Task: estimate the DFT (PBEsol) result for CMo$_{2}$ (space group Pbcn, #60) (ζ-Fe$_{2}$N type, a < c < b, (010)[001] shear, other stresses relaxed) (remark: the same calculation in r2SCAN missed its lab check; in r2SCAN an instability sets in before the peak).
Answer: ideal shear strength (first peak of the true stress) 20.5 GPa

Q: What does r2SCAN meta-GGA give for an ordered alloy with nitrogen at a site fraction x = 1/16 on the silicon sublattice of Si (space group Fd$\bar{3}$m, #227) (charge-neutral Si$_{15}$N cell with R3m symmetry, sheared on the (111) plane in the [11$\bar{2}$] direction, remaining stresses relaxed to zero) (remark: not checked against measurements; the structure may change to another form before the highest stress; the cell distorts with no load, and only one orientation of that was followed; earlier instabilities weren't tested; the guest probably rearranges at a first, lower peak)?
A: The ideal shear strength (a later, higher peak of the true stress) is 5.86 GPa.